- bare Ru(0001), reaction Ru(EtCp)(dmpd) → C14H19Ru* + H* (by C-H scission; Ru(EtCp)(dmpd) = (2,4-dimethylpentadienyl)(ethylcyclopentadienyl)ruthenium) at a full inhibitor layer of butanethiol (bound by BuSH → C4H9S* + ½ H2; 5.7 per nm²), 1.57 nm² cell: optB88-vdW//r2SCAN+rVV10 (remark: not checked against measurements; a surface atom is drawn up, over an unknown barrier; from a constrained structure, not a true saddle) transition-state energy (relative to the separated reactants) 4.54 eV, activation barrier (from the adsorbed state) 5.24 eV, shift of the transition-state energy by the inhibitor (inhibited less uninhibited surface, each at its best site) 5.58 eV
- amorphous Al2SiO5, reaction Al-O + HF → Al-F + H-O of one molecule with one Al-O bond, at one 1.72 Å bond picked for a low transition state, with the attacked Al bonded to 4 O, and the leaving O to 1 Si and 1 Al at an angle of 121° to the bond: r2SCAN+rVV10 (remark: barely checked against measurements; a learned potential made the glass; probably about 0.2 eV too low, to judge by coupled cluster on molecules; the search is unsure in glasses with a metal; the attacked bond doesn't fully break) transition-state energy (relative to the free gas and the empty glass) -0.60 eV